Simulation summary

## tetragonal IrTaV2 (P4_2/mmc, No. 131)
PET-MAD-S 1.6 (machine-learned potential) results
volume per atom: 15 Å³ per atom

## tetragonal NiMoTi2 (P4/mmm, No. 123)
EAM (force field) results
remark: without LO-TO splitting
highest optical phonon frequency at Γ: 256 cm⁻¹

## Ge2S3 (C2/m)
DFT (LDA) results
K0: 49 GPa

## HfZr3Mo4N4 (I4mm)
DFT-PBEsol results
calculated Eg: 0.0 eV